Calculated properties

According to DFT (LDA), Cd2TeSe (P-4m2) has a highest zone-centre vibration of the computed cell of 191.2 cm⁻¹ and an energy of mixing from CdTe and CdSe in the F-43m structure of 13.68 meV/atom.
According to DFT (r2SCAN), a Pb_Ca center in Ca₂BiNbO₆ (Amm2, no. 38) (substitution level 1/8) has a theoretical widest gap near the Fermi level of 3.447 eV and a theoretical gap between filled and empty levels of 3.447 eV.
At the DFT-PBE level, NaLiCoAlO₄ (Cm, no. 8) shows a volume of 9.1 Å³/atom.
At the PET-OMat-S (machine-learned potential) level, CoAuAl3 (P3m1) shows a shear modulus (Hill average) of 67.32 GPa, a Young's modulus (Hill average) of 170.8 GPa, an elastic constant C11 of 202.3 GPa, an elastic constant C12 of 83.04 GPa, an elastic constant C13 of 75.90 GPa and an elastic constant C33 of 231.9 GPa.
According to HSE06@PBE, ordered W₀.₂₅Mo₀.₇₅S₂ (P-6m2, no. 187) has a theoretical widest gap near the Fermi level of 1.412 eV and a theoretical gap between filled and empty levels of 1.412 eV.
According to DFT (LDA), an O_N center (site 1 of 6) in YAl₃In₂N₆ (P3m1, no. 156) (substitution level 1/24) (remark: doubtful) has a net spin moment of the cell of 0.001 μB and a largest spin moment on one atom of 0.000 μB.
At the PET-OMat-S (machine-learned potential) level, ordered Pb₂SnSe₀.₅S₀.₅Te₂ (Cm, no. 8) (remark: doubtful: the cell and its end members may not have kept one structure) shows an energy of mixing from Pb2SnSeTe2 and Pb2SnSTe2 in the Cm structure of 0.700 meV/atom.
In the lab, MgF2 (P42/mnm) shows a band gap of 12.0 eV. According to DFT (r2SCAN), tetragonal magnesium difluoride has a theoretical smallest direct gap of 8.106 eV.
According to PBE+D3(BJ), the (100) surface of LaAgOS (P4/nmm) (4.1 Å film) has an electron affinity of 3.35 eV.
According to DFT-PBEsol, YTh (P4/mmm, no. 123) has a density of states within about 0.4 eV of the Fermi level of 1.396 states/eV per atom and a Young's modulus (Hill average) of 81.33 GPa.
According to PBE+D3(BJ), a S_Se center (site 3 of 4) in ordered In₀.₇₅Ga₀.₂₅Se (P3m1, no. 156) (substitution level 1/16) has a lattice constant a of 3.950 Å, a lattice constant c of 16.68 Å, a mean distance from the doped site to its 3 nearest neighbours of 2.541 Å and a change in volume per atom of -0.624 %.
According to DFT-PBEsol, m-zirconium(IV) oxide(001) (d_slab = 5.2 Å) has an ionization potential of 7.13 eV.